Computed values

[DFT-r2SCAN] Ni6AlGe [P4/mmm]: average atomic basin volume of nickel from Bader analysis = 11.8 Å³, average atomic basin volume of aluminum from Bader analysis = 5.0 Å³, average atomic basin volume of germanium from Bader analysis = 12.3 Å³
[DFT-r2SCAN] Cu2SiSe2S [Cmc21]: average atomic basin volume of copper from Bader analysis = 14.4 Å³, average atomic basin volume of silicon from Bader analysis = 8.2 Å³, average atomic basin volume of selenium from Bader analysis = 27.7 Å³, average atomic basin volume of sulfur from Bader analysis = 24.4 Å³
[r2SCAN+rVV10] KGe5Br11 [C2/m]: average atomic basin volume of potassium from Bader analysis = 24.3 Å³, average atomic basin volume of germanium from Bader analysis = 18.9 Å³, average atomic basin volume of bromine from Bader analysis = 36.6 Å³
[DFT-r2SCAN] K3CeF7 [Cm]: average atomic basin volume of potassium from Bader analysis = 19.5 Å³, average atomic basin volume of cerium from Bader analysis = 15.4 Å³, average atomic basin volume of fluorine from Bader analysis = 17.0 Å³
[r2SCAN+U] La2NiInO6 [P21/c]: average atomic basin volume of lanthanum from Bader analysis = 17.8 Å³, average atomic basin volume of nickel from Bader analysis = 7.7 Å³, average atomic basin volume of indium from Bader analysis = 10.9 Å³, average atomic basin volume of oxygen from Bader analysis = 12.4 Å³
[DFT-r2SCAN] Ca2V2O7(O2) [C2/c]: average atomic basin volume of calcium from Bader analysis = 12.1 Å³, average atomic basin volume of vanadium from Bader analysis = 7.6 Å³, average atomic basin volume of oxygen from Bader analysis = 16.9 Å³
[DFT-r2SCAN] Ti5SbP2 [I4/mcm]: average atomic basin volume of titanium from Bader analysis = 11.7 Å³, average atomic basin volume of antimony from Bader analysis = 28.8 Å³, average atomic basin volume of phosphorus from Bader analysis = 19.4 Å³
[DFT-r2SCAN] TiVTc2 [Fm-3m]: average atomic basin volume of titanium from Bader analysis = 9.1 Å³, average atomic basin volume of vanadium from Bader analysis = 10.1 Å³, average atomic basin volume of technetium from Bader analysis = 18.7 Å³